harmonic transition-state theory on optB88-vdW//rev-vdW-DF2 gives the reaction Ir(hfac)(CO)* → Ir(hfac)* + CO* on Ir(100) (hfac: hexafluoroacetylacetonate) (remark: the same calculation in rev-vdW-DF2 missed its lab check on barriers; the barrier may be far too high, as the path may not begin at the reactant's lowest pose) a log10 of the backward rate constant in site⁻¹ s⁻¹ at 300 °C and unit coverages of 9.7.